At the LAK level, TiYO3 (#221) shows a D(E) averaged from about 0.2 eV below to about 0.2 eV above EF of 0.406 states/eV per atom. At the PBE level, TiSi2NbC4 (#156) (-2.4% biaxial strain in the (0001) plane, other dimensions held) shows a D(E) averaged from about 0.2 eV below to about 0.2 eV above EF of 0.310 states/eV per atom. At the TPSS level, SnPb (#119) shows a D(E) averaged from about 0.2 eV below to about 0.2 eV above EF of 0.576 states/eV per atom and a ⟨vF⟩ of 11.73 10⁵ m/s. According to PBEsol, Mn2PBr (#160) (remark: not the ground state) has a D(E) averaged from about 0.2 eV below to about 0.2 eV above EF of 0.744 states/eV per atom, a ⟨vF⟩ of 2.057 10⁵ m/s, a DOS spin polarization near EF of -62.39 % and a largest atomic spin magnetic moment of 4.604 Bohr magnetons. According to LDA, NiSi (#59) (+1.2% uniaxial strain along [010]) has a D(E) averaged from about 0.2 eV below to about 0.2 eV above EF of 0.271 states/eV per atom and a ⟨vF⟩ of 5.805 10⁵ m/s. According to PBE, delta-Pd2Al3 (P-3m1) has a D(E) averaged from about 0.2 eV below to about 0.2 eV above EF of 0.234 states/eV per atom. According to PW91, cubic PbBaO3 (#221) (remark: doubtful) has a D(E) averaged from about 0.2 eV below to about 0.2 eV above EF of 0.153 states/eV per atom. According to PBEsol, Al2CuAg2Ir (#115) (remark: doubtful) has a D(E) averaged from about 0.2 eV below to about 0.2 eV above EF of 0.347 states/eV per atom. According to PBE, a sheet of PtWS2Se2 has a D(E) averaged from about 0.2 eV below to about 0.2 eV above EF of 0.495 states/eV per atom. At the PBE+SOC level, NbCu (R-3m) shows a D(E) averaged from about 0.2 eV below to about 0.2 eV above EF of 0.854 states/eV per atom and a ⟨vF⟩ of 5.358 10⁵ m/s. According to WC, AgIr (#187) (on the lattice of CoAg) has a D(E) averaged from about 0.2 eV below to about 0.2 eV above EF of 1.220 states/eV per atom and a ⟨vF⟩ of 3.177 10⁵ m/s. At the vdW-DF-cx level, ZnHgMg2O4 (#99) (remark: doubtful: it relaxed to a cell whose proportions differ from the given one's by over 8%) shows a D(E) averaged from about 0.2 eV below to about 0.2 eV above EF of 0.044 states/eV per atom. At the vdW-DF2 level, AgAu3Pd2 (#12) shows a D(E) averaged from about 0.2 eV below to about 0.2 eV above EF of 0.366 states/eV per atom. According to PBEsol, YAg2 (I4/mmm) has a D(E) averaged from about 0.2 eV below to about 0.2 eV above EF of 0.405 states/eV per atom and a ⟨vF⟩ of 5.738 10⁵ m/s. At the TPSS level, NbTa4C5 (#166) (-3% uniaxial strain along [0001], other dimensions held) shows a D(E) averaged from about 0.2 eV below to about 0.2 eV above EF of 0.343 states/eV per atom. According to PBE, TiHfSi2 (#26) (-1.5% biaxial strain in the (001) plane) has a D(E) averaged from about 0.2 eV below to about 0.2 eV above EF of 0.287 states/eV per atom, a ΔE vs. the undeformed cell of 6.524 meV per atom and a mean biaxial stress (tension positive) of -4.223 GPa.